| Crystal | Symmetry | System | Theory | Remark | Result |
|---|---|---|---|---|---|
| bare Ru(0001) | - | reaction Hf(NMe2)4 → C8H23HfN4* + H* (by C-H scission; Hf(NMe2)4 = tetrakis(dimethylamido)hafnium) at a full inhibitor layer of trichloro(propyl)silane (bound by Si(nPr)Cl3 → SiC3H7Cl* + 2 Cl*; 1.3 per nm²), 1.57 nm² cell | rev-vdW-DF2//r2SCAN+rVV10 | not checked against measurements | transition-state energy relative to the separated reactants -0.93 eV; activation barrier from the adsorbed state 0.40 eV; inhibitor-induced shift in transition-state energy (inhibited minus uninhibited surface, each at its best site) 1.90 eV; reaction energy from the separated reactants to the adsorbed products -1.72 eV |
| cubic boron phosphide (BP) | F-43m | Cd_B at the (111) CTB, rotational twin, q = -1, referenced to the corresponding bulk site on the polar fault's low-energy side | PBEsol on rescaled r2SCAN geometries (VASP) | not checked against measurements; uncertain by about 0.005 eV from the potential step across the fault | relative defect energy ΔE at a hexagonal (h) site 1.0 Å from the fault mid-plane towards the anion-polar face -0.191 eV; site energy at 1.6 Å from the fault center toward the cation face (cubic stacking) -0.174 eV |
| clean C54-TiSi2(001) surface | - | reaction [C4H7O]* + Hf(NMe2)4 → NMe2* + [C4H7O]Hf(NMe2)3* (Hf(NMe2)4 = tetrakis(dimethylamido)hafnium) at a full inhibitor layer of butanal (bound by butanal → C4H7O* + H*; 3.8 per nm²), 1.57 nm² periodic slab, gas held at 10 Pa | transition-state theory on rev-vdW-DF2//r2SCAN+rVV10 | not checked against measurements; from a constrained structure, not a true saddle; other bonds change too; the product can fall back, so it assumes a further step that takes 1 s; the slab has a lower form; with estimated vibrations | log10 of the net rate per site in s⁻¹ at 150 °C, for this reaction in the absence of competing ones -22.1; log10 of the net rate per site in s⁻¹ at 250 °C, for this reaction in the absence of competing ones -21.5; log10 of the net rate per site in s⁻¹ at 350 °C, for this reaction in the absence of competing ones -21.1 |
| GB diffusion of Ge in the Σ5 (210)[001] symmetric tilt GB of fcc Cu | - | - | RPBE | the same calculation in r2SCAN missed its lab check | diffusion barrier of the Ge_CuV_Cu pair along [001] 0.53 eV; diffusion barrier of the Ge_CuV_Cu pair along [1-20] 0.53 eV; Em^[001] (Ge interstitial/interstitialcy) 0.57 eV; Em^[1-20] (Ge interstitial/interstitialcy) 0.86 eV |
| exchange reaction MoO2F2(g) + Zn(C2H5)2(g) → MoO2(C2H5)F(g) + Zn(C2H5)F(g) | - | - | ωB97M-V//ωB97X-D3(BJ) | - | ratio of the Eckart tunneling-corrected to the uncorrected rate constant for the highest TS at 100 °C 1; ratio of the Eckart tunneling-corrected to the uncorrected rate constant for the highest TS at 200 °C 1; ratio of the Eckart tunneling-corrected to the uncorrected rate constant for the highest TS at 300 °C 1; ratio of the Eckart tunneling-corrected to the uncorrected rate constant for the highest TS at 400 °C 1 |
| gallium nitride (GaN) | - | Pd dopant on a Ga site (PdGa), N↑ − N↓ equivalent to 2 μB at q = +1 and 3 μB at q = 0 | HISS | such values missed their lab check | free-to-bound emission linewidth at 0 K (electron capture in charge state +1) 0.44 eV |
| Mo2N | I41/amd | Ag migration by the vacancy mechanism, on Mo's site, paired with a vacancy of Mo | optB86b-vdW on r2SCAN geometries | the same calculation in r2SCAN missed its lab check; the host's order may not be its lowest; the perfect host can distort, which makes this less sure; may not be converged with the cell's size | Ea for diffusion at constant cv 2.97 eV |
| quartz (silica) | P3221 | Al-vacancy pair (AlSi–VO), charge 0, spin 1/2, about C1 symmetry, nucleus: O with 2 Si at 1.60 to 1.62 Å, 1.6 Å from the atom with the most spin, the higher in isotropic coupling's size of 2 such | HSE06 | this charge is never the stable one | smallest-magnitude principal value of the ¹⁷O hyperfine tensor -65.1 MHz; principal component of A(¹⁷O) with the second-largest magnitude -65.8 MHz; principal component of A(¹⁷O) with the largest absolute value -90.9 MHz; core correction A1c to the ¹⁷O Fermi-contact hyperfine coupling 5.36 MHz |
| clean AlN(10-10) surface after uptake of 4.3 Cl atoms/nm² | - | reaction Cl(g) → Cl(surface), 0.93 nm^2 surface supercell | RPBE//r2SCAN+rVV10 | not checked against measurements; a rebuilt layer, which a real surface needn't reach | mean ΔE_rxn from zero up to this coverage -2.91 eV |
| InGaZnO4 (amorphous, quench rate = 3 K/ps) | - | O atom (bonded to 1 In and 3 Zn at 1.96 to 2.11 Å), defect-free quenched configuration #3 | r2SCAN | such values missed their lab check; a learned potential made the glass | C_Q (e²qQ/h) of ¹⁷O -2.84 MHz; asymmetry parameter η of the electric field gradient tensor 0.22 |
| NH2/NH-terminated β-Si3N4(0001) (6.0 NH2 nm⁻², 6.0 NH nm⁻²) | - | reaction Hf-N-H* + BCl3 → Hf-N-BCl2* + HCl (next cycle's ligand exchange; following N-H* + HfCl4 → N-HfCl3* + HCl and then N-HfCl3* + NH3 → N-HfCl2(NH2)* + HCl and then N-HfCl2(NH2)* + NH3 → N-HfCl(NH2)2* + HCl and then N-HfCl(NH2)2* + NH3 → N-Hf(NH2)3* + HCl; the grafted Hf is bonded to one N and two NH2 of the surface), periodic surface cell, 1.50 nm² | transition-state theory on ωB97M-V//r2SCAN+rVV10 | r2SCAN+rVV10 missed its lab check on barriers; the products lie above the transition state | log10 of the rate constant in s⁻¹ from an intermediate at 100 °C 4.7; log10 of the rate constant in s⁻¹ from an intermediate at 200 °C 6.7; log10 of the rate constant in s⁻¹ from an intermediate at 300 °C 8.0; log10 of the rate constant in s⁻¹ from an intermediate at 400 °C 8.9 |
| substitutional Mn on the Mo site at the (112)[1-10] symmetric tilt grain boundary of C11b MoSi2 | - | 2.44 solute atoms/nm² | LDA + Landauer transport | the same calculation in r2SCAN missed its lab check on pure metals' clean boundaries; what a magnetic solute adds depends strongly on the functional; the functionals differ on the solute's moment; may not be converged; sensitive to the cell, as the crystal has few channels; its magnetic state is unsure | added area-specific resistance vs. the undoped boundary 6.6 fΩ m²; specific resistance 20.3 fΩ m²; ⟨R⟩, average electron reflection probability 74.7 %; area-normalised Landauer conductance, G/A 0.03676 ×10¹⁵ S/m² |
| gas-phase dissociative ionization e⁻ + ZnCl(OEt) → ZnCl⁺ + OEt + 2 e⁻ | - | - | r2SCAN-D4//ωB97X-D3(BJ) | not checked against measurements; a structure keeps a stray imaginary mode | thermodynamic energy threshold E_thr at 0 K 12.45 eV |
| gas-phase ion-pair formation e⁻ + TiF2(NMe2) → TiF(NMe2)⁺ + F⁻ + e⁻ | - | - | B2GP-PLYP-D3(BJ)//ωB97X-D3(BJ) | not checked against measurements | thermodynamic energy threshold E_thr at 0 K 9.69 eV |
| cubic nickel monoaluminide (NiAl) | Pm-3m | In diffusion via vacancies, occupying the Al lattice site, associated with a missing Al atom | r2SCAN | - | Bader charge on In at the saddle point 0.27 e; transition-state indium magnetic moment 0.0 μ_B; relaxation volume ΔV_rel at the transition state 7.2 Å^3; shortest In–Ni separation in the transition-state geometry 2.55 angstrom; shortest In–Al separation in the transition-state geometry 2.85 angstrom |
| gaseous HfF(NMe2)3 | - | name: tris(dimethylamido)fluorohafnium | ωB97M-V//ωB97X-D3(BJ) | the ion is at best metastable | Hf 5d character of the excess-electron orbital in the relaxed anion 44 %; Hf 6s character of the excess-electron orbital in the relaxed anion 30 %; N 2p character of the excess-electron orbital in the relaxed anion 5 %; excess-electron orbital weight outside the occupied free-atom shells (relaxed anion) 14 %; RMS radius of the excess-electron orbital in the relaxed anion 2.2 angstrom |
| adsorbed SiH2N(CH3)2 on Ni/Si-terminated NiSi(111) | - | - | r2SCAN+rVV10//rev-vdW-DF2 | the same calculation in rev-vdW-DF2 missed its lab check | E_f (vs. CH4(g), NH3(g), SiH4(g), H2(g)) -0.10 eV |
| 3C-silicon carbide | - | C interstitial (C_{i}), 3C polytype, charge 0, spin 1, about D2d symmetry, nucleus: Si with 4 C at 1.87 to 1.89 Å, 7.33 Å from the atom with the most spin, mean of 8 alike | r2SCAN on HSE06 geometries | - | N↑ − N↓ in the atom's Voronoi cell 0.002 electrons |
| amorphous mixed oxide of indium, gallium and zinc in the atomic proportions 1:4:1 | - | O atom (neighbours Ga at 1.83 Å (which has 3 O), Ga at 1.86 Å (4 O), Zn at 1.98 Å (4 O); 3.03 Å from the defect) at an O vacancy holding two H (charge +1; as H2; the missing O was bonded to 3 Ga; nearest metals Ga at 1.9 Å, Ga at 2.4 Å, Ga at 2.8 Å, Ga at 3.0 Å and Ga at 3.2 Å) | HSE06 on r2SCAN geometries | a learned potential made the glass; this form is never the stable one in HSE06 | local s spin magnetization inside the PAW sphere 0.007 electrons; p spin population ρp inside the atom's PAW sphere 0.050 electrons |
| an O vacancy with added N near the interface of amorphous Al2O3 on amorphous InGa3Zn2O8 | - | 1.2 Å into the amorphous Al2O3 from interface 1 | r2SCAN | one site in one model; a nearby site is lower; a lower state of another sort isn't counted; includes a wider rearrangement of the stack; a lower structure may be missing; not checked against measurements | passivation energy with respect to molecular N2 for EF at midgap of amorphous InGa3Zn2O8 (exothermic < 0) 2.12 eV; reaction energy for passivating the defect with NH3 and liberating 3/2 H2, Fermi level at the middle of the amorphous InGa3Zn2O8 band gap (exothermic negative) 3.11 eV |
| gaseous MoO2Cl2(OH2) | - | name: aquadichlorodioxomolybdenum | binary-encounter-Bethe (BEB) theory on Hartree-Fock orbitals with an ωB97M-V threshold | not checked against measurements; Hartree-Fock's electronic state may differ from DFT's | peak value of the total electron ionisation cross-section Q_ion 13.8 Å²; energy of the electron-impact ionisation cross-section maximum 86 eV |
| gas-phase dissociative ionization e⁻ + TiCpH3 → TiH3 + Cp⁺ + 2 e⁻ | - | - | CCSD(T)//ωB97X-D3(BJ) | not checked against measurements; some of this molecule's thresholds have a large triples correction | thermodynamic energy threshold E_thr at 0 K 12.66 eV |
| bare Cu(111) versus amorphous HfO2 with 6.7 OH per nm² | - | initial uptake of bis(cyclopentadienyl)dimethylhafnium after the inhibitor trimethoxy(propyl)silane (100 Pa; a full layer wherever it stays), precursor at 10 Pa | transition-state theory on optB88-vdW//r2SCAN+rVV10 (no better than guessing on published processes) | r2SCAN+rVV10 missed its lab check on sticking probabilities; first steps on ideal surfaces, not a film's selectivity; one patch of a glass that a learned potential made; the limits are for a further step that takes 1 s or no time; this approach missed its lab check on selectivity | minimum log10 ratio of the uptake rate on Cu(111) to that on HfO2 at 150 °C 31.3; upper limit of the common logarithm of the uptake rate on Cu(111) divided by that on HfO2, 150 °C 37.1 |
| MoBr2 adsorbate on Mo5Si3(110), Si-terminated | - | - | optB88-vdW//rev-vdW-DF2 | the same calculation in rev-vdW-DF2 missed its lab check | formation energy E_f with respect to solid molybdenum and gaseous HBr and H2 -3.04 eV |
| vacancy-compensated Ba-doped Hf0.25Zr0.75O2 (monoclinic, P21/c) with 6.25% Ba on cation sites and 3.12% vacancies on O sites | - | fully relaxed Zr23Hf7Ba2O62 supercell, one special quasi-random structure | r2SCAN+rVV10 | - | mean static dielectric constant at fixed strain 19.7; lowest principal static dielectric constant at constant strain 16.3; intermediate principal static dielectric constant at constant strain 21.2; largest principal static relative permittivity ε^S 21.5 |
| an O vacancy in amorphous In-Ga-Zn oxide (In:Ga:Zn = 10:1:1) | - | 177-atom sample no. 1 | DD-PBE0 + transition-state theory with r2SCAN prefactors | a learned potential made the glass; not checked against measurements | Ea of defect diffusion in charge state +2, 100–400 °C 1.32 eV; log10 of the diffusion pre-exponential factor D0 in cm²/s, charge state +2, 100 to 400 °C -1.0 |
| amorphous mixed oxide of indium, gallium and zinc in the atomic proportions 1:2:1 | - | In atom (with a share of the trapped electrons; neighbours O at 2.14, 2.17, 2.23 and 2.61 Å; nearest metal Zn at 2.66 Å; 2.4 Å from the defect) at interstitial H (charge -1; as a hydroxyl; nearest metals Ga at 2.3 Å, In at 2.4 Å, Ga at 2.6 Å, Zn at 2.6 Å and In at 2.6 Å) | HSE06 on r2SCAN geometries | such values missed their lab check, which had only other elements; a learned potential made the glass; metals trap two of the electrons, and in HSE06 such forms are almost never as stable as charge +1; includes a lasting rearrangement of the glass | indium-115 quadrupolar coupling C_Q -392 MHz; asymmetry parameter η of the electric field gradient tensor 0.34 |
| gas-phase reaction WCl5 + SiF(OH)(OSiH3)2 → W(OSiF(OSiH3)2)Cl4 + HCl | - | second reactant: a molecular model of a silanol beside a fluoride; surface modeled: silica | ωB97M-V//ωB97X-D3(BJ) | not checked against measurements; strong spin-orbit coupling is left out | ΔHr(T = 298 K) -49.9 kJ mol⁻¹; Gibbs free energy change for the reaction at 100 °C and 1 bar -26.9 kJ mol⁻¹; Gibbs free energy change for the reaction at 200 °C and 1 bar -21.1 kJ mol⁻¹; Gibbs free energy change for the reaction at 300 °C and 1 bar -15.4 kJ mol⁻¹; Gibbs free energy change for the reaction at 400 °C and 1 bar -9.9 kJ mol⁻¹ |
| α-quartz germanium dioxide | P3121 | Ti dopant on a Ge site (TiGe), under the most favourable growth conditions for the dopant, Δμ_Ti = -4.72 eV and Δμ_Ge = 0 eV relative to the elemental phases | r2SCAN with HSE06 band edges | not converged with the cell's size; not checked against measurements | E_form at the VBM (q = +3) -1.46 eV |
| nitrogen-on-oxygen substitutional defect in In2O3 (amorphous) | - | at an O site with original In–O bond lengths of 2.04, 2.05 and 2.10 Å | HSE06 | a learned potential made the glass; not checked against measurements, and a related check on crystals missed; a single hole may be bound too weakly; one site in one model; may include the glass's own relaxation | trap depth Ec − Et (1+/0) -0.21 eV; trap depth Ec − Et (0/1-) 0.38 eV; trap level Et − Ev (1+/0) 2.34 eV; trap level Et − Ev (0/1-) 1.76 eV |
| Sc-doped wurtzite AlN with Sc on 50% of cation sites, confined to alternate (0001) planes | - | unstressed, Al24Sc24N48 simulation cell, collective (uniform) polarization switching through a layered hexagonal intermediate structure | HSE06 on r2SCAN+rVV10 geometries | - | calculated energy band gap (at the transition state) 3.16 eV |
| SiBr2N(CH3)2 adsorbate on NbSi2(10-12), Si-terminated | - | - | rev-vdW-DF2 | some starts fell apart, so it may be short-lived | adsorbate net charge from Bader charge analysis -0.58 e; adsorbate-induced work function change, one adsorbate per 1.53 nm² -0.23 eV; highest adsorbate normal-mode frequency (harmonic approximation) 3054 cm-1 |